Task: estimate the PBE0-D3(BJ)//ωB97X-D3(BJ) result for the gas-phase dissociative ionization e⁻ + RuH2F → RuH2 + F⁺ + 2 e⁻ (remark: not checked against measurements; a species has a lower, rearranged form).
Answer: thermochemical threshold at 0 K 21.49 eV

Q: What does PBEsol give for the Σ13 (431)[-111] symmetric tilt grain boundary in rock-salt MgO (remark: from thin grains and few k-points, so it can be tenths of an eV off)?
A: The E_HOMO − E_VBM,bulk is 0.52 eV and the energy of the lowest empty state relative to the bulk conduction-band edge is -1.00 eV.

Q: What does ωB97X-D3(BJ) give for gaseous MoF5(NH2)⁻ (doublet, anion of: amidopentafluoromolybdenum)?
A: The center-to-ligand d_min(Mo–F) is 1.872 Å, the longest center-to-ligand Mo–F distance is 1.949 Å, the Mo–N separation is 1.935 Å, the smallest F–Mo–F valence angle is 85 deg, the max. bond angle F-Mo-F is 175 deg and the smallest F–Mo–N bond angle is 88 deg.

Q: What does r2SCAN+rVV10 give for the ligand transfer F* + SiHCl(CH3)2 → Cl* + SiHF(CH3)2, which hands Cl to a top Ga atom (originally bonded to 5 F) on GaF3(01-12) at its fivefold site (2.01 nm² cell)?
A: The chlorine-gallium distance in the transition-state geometry, for the bond that forms is 2.26 Å, the silicon-fluorine distance in the transition-state geometry, for the bond that forms is 1.96 Å, the interatomic Si-Cl distance in the activated complex (bond cleaved by the reaction) is 2.51 Å and the lower bound on the imaginary frequency of the transition state is 113 cm⁻¹.